CaPt3O6 (Cmmm, No. 65), for T = 600 K by DFT-r2SCAN => κL,a 18 W m-1 K-1, lattice thermal conductivity along the b axis 15 W m-1 K-1, c-axis lattice thermal conductivity 22 W m-1 K-1